DFT results

Compound, Case, Functional, Remark, ΔE_B(O 1s) with respect to the pristine-film O average [eV]
amorphous InGaZnO4 of low density (5.24 g/cm³), "O atom (neighbours Ga at 1.82 Å (which has 4 O), Zn at 1.92 Å (4 O), Zn at 1.98 Å (3 O); 2.96 Å from the defect) at interstitial H (charge -1; as H on metal; nearest metals Zn at 1.6 Å, Zn at 1.7 Å, Ga at 2.7 Å, Zn at 3.1 Å and In at 3.1 Å)", LAK ΔSCF on r2SCAN geometries, "not checked against measurements; a learned potential made the glass; usually not the lowest form at this charge; without the cell's charged background, about 0.2 eV higher per unit of positive charge", -0.26